We ran LDA on Pb3Ge5 in C222 and found that its V/N is 22.5 Å3/atom. We ran PBEsol on Ga2GeSiO7 in Cm and found that its V/N is 10.9 Å3/atom.